DFT results

| crystal | space group | case | method | remark | result |
|---|---|---|---|---|---|
| Cu$_5$Ge | R32 | - | GGA-PBEsol | without LO-TO splitting | highest zone-center phonon 249 cm⁻¹ |
| V$_4$CdO$_{10}$ | Amm2 | uniaxially strained by +1.5% along [001], zero transverse strain | HSE | doubtful | calculated band gap 1.63 eV |
| Rb4KI5 | Immm | - | GGA-PBEsol | - | bulk modulus 11 GPa |
| ZrCoNi$_6$ | P4/mmm | - | GGA-PBEsol | - | magnetic moment 0.44 μB per atom |
| SbSe2 | C2/m | on the lattice of AsSe2 | rev-vdW-DF2 | doubtful: it relaxed to a cell whose proportions differ from the given one's by over 8% | hole mass (harmonic mean over directions) 0.189 m_e |
| AlCu$_5$ | P2/m | - | HSE | doubtful: it includes the strain energy of another functional's geometry | formation energy -0.09 eV per atom |
| Y$_2$Pt$_2$In | Immm | - | r²SCAN | - | density 10.31 g/cm³; mean distance to the nearest neighbour 2.788 Å; lattice constant a 4.555 Å; lattice constant b 5.824 Å; lattice constant c 8.291 Å; mean distance from the Pt site to its first shell of neighbours 2.649 Å |
| Ta$_2$NiMo$_6$ | C2/m | - | HSE | - | density of states within about 0.2 eV of the Fermi level 0.549 states/eV per atom |